Simulation summary

When the gas-phase ion-pair dissociation e⁻ + MnF₃ → MnF₂⁺ + F⁻ + e⁻ is calculated with PBE0-D3(BJ)//ωB97X-D3(BJ) (remark: not checked against measurements), the E_th (thermochemical, 0 K) is 10.95 eV.
When the gas-phase dissociative electron attachment e⁻ + EtOH → CH2OH⁻ + CH3 (parent molecule: ethanol) is calculated with PBE0-D3(BJ)//ωB97X-D3(BJ) (remark: not checked against measurements), the E_th (thermochemical, 0 K) is 3.98 eV.
We ran B2GP-PLYP-D3(BJ)//ωB97X-D3(BJ) on the gas-phase ion-pair dissociation e⁻ + VOF₃ → VF₃⁺ + O⁻ + e⁻ (remark: not checked against measurements) and found that its E_th (thermochemical, 0 K) is 14.89 eV.
When the gas-phase dissociative electron attachment e⁻ + SnH3(NMe2) → SnH3 + NMe2⁻ is calculated with r2SCAN-D4//ωB97X-D3(BJ) (remark: not checked against measurements), the E_th (thermochemical, 0 K) is 1.86 eV.
We ran r2SCAN-D4//ωB97X-D3(BJ) on the gas-phase dissociative ionization e⁻ + HfCl3(NHtBu) → HfCl2(NHtBu)⁺ (rearranged) + Cl + 2 e⁻ (remark: not checked against measurements) and found that its E_th (thermochemical, 0 K) is 11.71 eV.
When the CHCC + N⁺ + 2e⁻ channel in the electron ionization of gas-phase HC₃N (parent molecule: cyanoacetylene) is calculated with PBE0-D3(BJ)//ωB97X-D3(BJ), the E_th (thermochemical, 0 K) is 23.05 eV.
When the gas-phase ion-pair dissociation e⁻ + IrS₂ → IrS⁺ + S⁻ + e⁻ is calculated with ωB97M-V//ωB97X-D3(BJ) (remark: not checked against measurements; unsure, as CCSD(T) disagrees; spin-contaminated), the E_th (thermochemical, 0 K) is 10.48 eV.
When the gas-phase dissociative ionization e⁻ + SiF4(NH3) → SiF3(NH3) + F⁺ + 2 e⁻ is calculated with r2SCAN-D4//ωB97X-D3(BJ) (remark: not checked against measurements), the E_th (thermochemical, 0 K) is 24.21 eV.